Simulation summary

In₂GaAs₂Sb (Pmm2, no. 25), Sn replacing Ga (next to 4 As), on 1 of 4 sublattice sites; MACE-MPA-0 (machine-learned potential); substitutional energy 0.78 eV
HfFeGa₅ (P4/mmm, no. 123); PBEsol+DMFT; calculated band-gap energy 0.00 eV
CaInAlS₄ (Cmcm, no. 63), neutral interstitial H atom, 28-atom cell, chemical potentials of the pure elements; DFT (r2SCAN); E_f 1.35 eV
YCuP, (112̄0)-oriented film, roughly 8 angstroms thick, using the ordered phase's crystallographic axes; TASK; density of states N(E) averaged over approximately E_F ± 0.2 eV 0.557 states/eV per atom